orthorhombic NiVTa4 (space group Amm2) by r2SCAN-L => D(E) averaged from about 0.4 eV below to about 0.4 eV above EF 1.107 states/eV per atom
tetragonal ordered Hf0.5Zr0.5Zn (space group P4/mmm), neutral missing hafnium atom, 32 atoms per supercell by r2SCAN meta-GGA => average outward displacement of the defect's nearest neighbors -0.160 angstrom, greatest distance moved by any host atom 0.160 angstrom
tetragonal ordered Ga0.2Al0.8N(100) (space group I-4), 3.5 Å thick film by rSCAN => theoretical band-gap energy 0.9 eV
orthorhombic CuNi3 (space group Pmm2), cobalt on the nickel site (site 1 of 3), 1 in every 24 substituted by GGA-PBEsol => D(E) averaged from about 0.4 eV below to about 0.4 eV above EF 1.439 states/eV per atom, spin polarisation of the electronic states near the Fermi level -55.12 %, total spin magnetic moment of the cell 13.27 μ_B, largest on-site spin moment 1.761 μ_B